Computed values

IrNi2Zn4 [I4/mmm], Mn substituting for Ir, 1 in 4 by vdW-DF-C09 → density of states N(E) averaged over approximately E_F ± 0.4 eV 0.440 states/eV per atom, spin polarization ratio near the Fermi energy -19.20 %, net magnetic moment of the simulation cell (spin only) 2.681 μ_B, maximum spin magnetic moment on a single atom 2.710 μ_B
Au5Ba2Br10Rb13 [P1], close pair by r2SCAN+D3(BJ) (remark: doubtful: it includes the strain energy of another functional's geometry) → defect–defect interaction energy (negative if attractive) 0.527 eV
Ca2CoC2N2 [Ibam], Al substituting for Co, 1 in 4 by GGA-PBEsol → density of states N(E) averaged over approximately E_F ± 0.4 eV 0.270 states/eV per atom
Li4H16As3PC4O12 [P1] by HSE06+D3 → V/N 10.2 Å³ per atom
MoS8V2W [P-6m2], neutral antisite Mo on the vanadium sublattice (Mo_V), 36-atom cell by HSE03 → net magnetic moment of the simulation cell (spin only) 4.904 μ_B, maximum spin magnetic moment on a single atom 1.080 μ_B
Al4AsInP4 [Imm2] by HSE → theoretical largest energy gap near the Fermi level 1.946 eV, theoretical electronic gap between occupied and empty levels 1.946 eV
Br8I4K3RbTe2 [Pm] by HSE → enthalpy of mixing ΔH_mix from the C2/m end members K2TeBr4I2 and Rb2TeBr4I2 0.827 meV atom⁻¹
Ti2RuCoSi2 [Pmn21], (010) surface, 12.2 Å film by r2SCAN+rVV10 → theoretical band gap E_g 0.00 eV